Task: estimate the r²SCAN ΔSCF on r²SCAN+rVV10 geometries result for a surface Rh atom (bonded to 9 Rh, and to N of the adsorbate; 0.1 Å above the adsorbate-free surface's top heavy atom; one of 2 alike) beside intact adsorbed NH2 on clean Rh(111) surface (adsorbate coverage of 1.01 per nm²).
Answer: Rh 3d5/2 binding energy (referenced to the Fermi level, calibrated to one measured line) 307.16 eV, Rh 3d5/2 binding energy shift relative to the substrate peak -0.06 eV, initial-state contribution to the Rh 3d5/2 core-level shift relative to the substrate peak -0.19 eV and Rh 3d5/2 final-state shift vs. the substrate line 0.13 eV